RuFe(1 1 0) surface in Pm-3m, 10.5 Å thick film | PBE | net magnetic moment: 1.59 μB/atom
Sr2ZrRuO6 in C2/m | LDA | net magnetic moment: 0.00 μB/atom
GdYIn2O6 in Cm | PBE | net magnetic moment: 0.70 μB/atom
Fe5Ni in R-3m | PBE | net magnetic moment: 2.30 μB/atom
Sr2RuNbO6 in I4/m, (100) surface, 11.1 Å film | RPBE | net magnetic moment: 0.10 μB/atom
MnPtSb in F-43m | PBEsol | net magnetic moment: 1.36 μB/atom; vs measured: saturation moment per atom 1.3 μB (C1b, approximate value)
D019 WCo3 in P63/mmc | PBE | net magnetic moment: 0.22 μB/atom
Pd, film with its surfaces parallel to the (311) planes, thickness ~10 Å, Fe replacing the outermost Pd atoms | PBE | net magnetic moment: 0.98 μB/atom
B2 FeRh(1 1 0) surface, 10.5 Å thick film | RPBE | net magnetic moment: 2.13 μB/atom
TiAuCu2(1 1 0) surface in P4/mmm, 4.5 Å thick film | PBEsol | net magnetic moment: 0.10 μB/atom
ordered FeSe0.5Te0.5(11-20) surface in P-6m2, 8.0 Å thick film | WC | net magnetic moment: 1.52 μB/atom
Fe4Co(0 0 1) surface in I4/mmm, 21.4 Å thick film | r2SCAN+rVV10 | net magnetic moment: 2.56 μB/atom
L10 CoPt in P4/mmm, (101) surface, 10.9 Å film | WC | net magnetic moment: 1.15 μB/atom
CoTi, film with its surfaces parallel to the (110) planes, thickness ~12 Å, Pt replacing the outermost Ti atoms | PBE | net magnetic moment: 0.19 μB/atom
Sr2VO4, (001) film, about 13 Å thick, with Pb for the outermost Sr | r2SCAN | net magnetic moment: 0.14 μB/atom
Cr3Si in Fm-3m, (110) surface, 6.0 Å film | PBE (remark: doubtful) | net magnetic moment: 0.49 μB/atom